r2SCAN+rVV10 run on a-SiO2 after densification, one triplet O2 molecule, at the bottleneck of one simulation cell, in a ring of 7 Si and 7 O, centered 1.87 Å from the nearest atom of the unperturbed glass, shortest O–O contact 2.36 Å (remark: not checked against measurements; the glass is a bond-switching model; the search can miss sites where the gas takes an electron or reacts) finished: permeation energy barrier ΔE_perm (top of the easiest pathway through the glass, with the free gas as zero) = 1.88 eV, overall diffusion barrier along the optimal minimum-energy path (MEP) through the glass, referenced to the lowest-energy site = 1.83 eV, zero-point energy (ZPE) correction to the energy barrier for permeation = 0.07 eV
r2SCAN+rVV10 run on fluorinated monoclinic ZrO2(-111) surface at a F coverage of 18.0 nm⁻², ligand transfer F* + SiCl2(CH3)2 → Cl* + SiFCl(CH3)2, which hands Cl to a top Zr atom (originally bonded to 5 F and 3 O), surface unit cell of 1.33 nm² (remark: the starting site has a lower form; the surface is metastable, as it has a lower form) finished: ZPVE correction to the activation barrier from the adsorbed state = 0.01 eV, ZPE correction to ETS (referenced to separated reactants) = 0.03 eV, ΔZPE of adsorption before reaction = 0.02 eV
PBE0-D3(BJ) run on gaseous Fe(CO)4(OH2) finished: r_min(Fe–C), centre to ligand = 1.748 Å, max. Fe-C bond length (central atom to ligand) = 1.796 Å, Fe-O internuclear separation (center-ligand) = 2.102 Å, IAO atomic charge at the Fe center = 0.56 e, central-atom Fe charge from Bader charge analysis = 0.79 e
transition-state theory on HSE06-D3(BJ)//r2SCAN+rVV10 run on NH2/NH-terminated amorphous Si3N4 (4.3 NH2/nm², 4.3 NH/nm²), reaction [C8H17O3P]H* + MoCl5 → [C8H17O3P]MoCl4* + HCl at a full inhibitor layer of octylphosphonic acid (bound by OctPO3H2 + NH2* → PC8H18O3* + NH3; 4.3 per nm²), less one molecule per cell,, surface cell area 1.16 nm², p = 10 Pa (remark: not checked against measurements; an unconfirmed saddle; its edge-sharing tetrahedra may be unusually reactive; one patch of a glass that a learned potential made; the reference layer relaxed to a lower form; the slab has a lower form; with estimated vibrations) finished: Arrhenius Ea of the reaction from the adsorbed state at 400 °C = 1.08 eV, log10 k_fwd (k_fwd in s⁻¹, adsorbed reactant) at 400 °C = 3.7, log10 γ (γ = reaction probability per collision) at 400 °C = -9.0
PW6B95-D3(BJ)//ωB97X-D3(BJ) run on protolysis reaction NbF5(g) + (CH3)3CNH2(g) → Nb((CH3)3CNH)F4(g) + HF(g) (remark: the same calculation in ωB97M-V missed its lab check on activation energies; the saddle lies below the separated products) finished: enthalpy barrier at 298 K with respect to the free reactants on the singlet potential energy surface = 31.5 kJ mol⁻¹
RPBE on r2SCAN+rVV10 geometries run on short-circuited Mo(110)/Hf0.5Zr0.5O2(001)/Mo(110) capacitor with a polar Pca2_1 film, 8 cation planes thick, ordered alloy, bcc Mo strained to fit the film, abrupt single-domain model, polarization counted from cubic fluorite, with Ti in place of all the outermost cations at its top interface, polarized toward the top interface (remark: not checked against measurements) finished: change in electron barrier height at the top interface relative to the stoichiometric interface = 0.55 eV
r2SCAN+rVV10 run on monoclinic (P21/c) ZrO2 with Mg on 3.12% of the cation sites and compensating vacancies on 1.56% of the O sites, clamped to the polar phase's (111) plane at +2% biaxial strain, in its own lowest orientation, one quasi-random Zr31MgO63 cell (remark: not checked against measurements) finished: energy difference from the polar Pca2_1 film, E − E_film(Pca2_1) = -9.2 meV per formula unit
r²SCAN run on interstitial H in amorphous In-Ga-Zn-O with an In:Ga:Zn atomic ratio of 2:1:3, average of O sites with first-shell composition In1Zn2 (remark: a learned potential made the glass; not checked against measurements) finished: energy relative to the mean O site, charge state +1 = -0.32 eV
one-shot HSE06 on r2SCAN+rVV10 orbitals and geometries run on isolated slab with 6 metal-atom layers built from bulk ferroelectric Pca21 Hf0.5Zr0.5O2 in the (100) orientation, polarization along the c axis, alternating Hf/Zr layers, coverage of 1 NH3 per 26 Å² on each surface (remark: not checked against measurements) finished: surface energy σ (mean of both faces, relative to the crystal and free NH3 at 0 K) = 0.85 J m-2, E_rel w.r.t. monoclinic P21/c bulk and NH3(g) at 0 K = 291.0 meV per cation, bulk energy difference ΔE, parent phase minus monoclinic (P21/c) phase = 66.1 meV per cation, total-energy change on adsorption per NH3 added to the pristine slab (negative if stabilizing) = -0.961 eV
r2SCAN+rVV10 run on AlMe3 adsorbed on hydroxylated anatase TiO2(001), with 4.7 terminal OH per nm², non-dissociative adsorption, θ = 0.78 nm⁻² (remark: the real surface's reconstruction is left out; at best metastable, as a reacted form is lower in r2SCAN+rVV10) finished: surface preparation energy (distortion to the adsorption geometry) = 0.30 eV, adsorbate preparation energy = 0.37 eV, E_int between the deformed adsorbate and surface = -2.04 eV, E_ads,nl (nonlocal dispersion part of the adsorption energy) = -0.28 eV
RPBE//r2SCAN+rVV10 run on bare TiN(100), reaction pyrrole → C4H4N* + H* (by C-H scission, with the H going to the surface's N), 1.16 nm² cell (remark: not checked against measurements; its electronic state is in doubt) finished: energy of the adsorbed products relative to the separated reactants = 1.18 eV
harmonic transition-state theory on optB88-vdW//rev-vdW-DF2 run on reaction Sc(acac)* → Sc* + acac* on Sc/Si-terminated ScSi(010) (axes c < a < b), acac: acetylacetonate (remark: the same calculation in rev-vdW-DF2 missed its lab check on barriers; the program warned about an electronic state) finished: log10 of the forward rate constant in s⁻¹ at 200 °C = -12.0, log10 of the forward rate constant in s⁻¹ at 300 °C = -7.4, log10 of the forward rate constant in s⁻¹ at 400 °C = -4.3, base-10 logarithm of the per-site reverse rate constant in s⁻¹ at 300 °C and unit coverages = 11.3